* D022 NbAl3: HSE06 hybrid DFT formation energy -0.52 eV per atom
* SnCdTe2 (space group P63mc): DFT-LDA formation energy -0.14 eV per atom
* Hf2Ti2In (space group Pmmm), m/n superlattice, m = 1, n = 1: PET-OMat-S (machine-learned potential) formation energy -0.06 eV per atom
* TaMoCr2C2 (space group Pm): RPA@r2SCAN formation energy -0.23 eV per atom
* Ta2Rh2Cu2Ni3Pt3 (space group R3m), 1 + 1 superlattice: OFR2 (remark: doubtful: it includes the strain energy of another functional's geometry) formation energy -0.15 eV per atom
* Bi2Se2ICl (space group P3m1), m/n superlattice, m = 1, n = 1: DFT-LDA formation energy -0.72 eV per atom
* Nb2V2PdIn (space group Cmmm), m/n superlattice, m = 1, n = 1: PET-OMAD-S (machine-learned potential) formation energy -0.07 eV per atom
* LaZrMn4 (space group F-43m), m/n superlattice, m = 1, n = 1: DFT-LDA (remark: doubtful) formation energy 0.18 eV per atom